With hybrid DFT (HSE06), we obtain for the silicon (001) surface (space group C2/m, no. 12) (11.1 Å film with H-terminated surfaces) an ionization energy of 5.4 eV.
With DFT (PBE), we obtain for the K$_2$PtC$_2$ (11-20) surface (space group P-3m1, no. 164) (5.2 Å thick) an ionization energy of 1.3 eV.
As measured, AlN (P63mc) has an ionisation energy of 9.5 eV (air-exposed epitaxial film, unchanged after sputter and anneal, synchrotron ARUPS). With HSE06@PBE, we obtain for the wurtzite aluminum nitride (10-10) surface (10.8 Å thick) an ionization energy of 6.6 eV.
With hybrid DFT (HSE06), we obtain for the InGaAlSb$_3$ (100) surface (space group Imm2, no. 44) (4.4 Å thick) an ionization energy of 5.2 eV.
Calculations on the chalcopyrite BeSnP$_2$ (110) surface (5.7 Å thick) with DFT (PBEsol) yield an ionization energy of 5.3 eV.
With hybrid DFT (HSE06), we obtain for a sheet of r-BN (space group R3m) (4 layers) (remark: doubtful) an ionization energy of 6.3 eV.
With DFT (PBE), we obtain for the alpha-potassium tetrahydroborate (110) surface (space group F-43m, no. 216) (11.9 Å thick) an ionization energy of 6.5 eV.
With HSE06@PBE, we obtain for a free-standing 2D crystal of 1T-hafnium disulphide (space group P-3m1, no. 164) (3 ML) an ionization energy of 6.9 eV.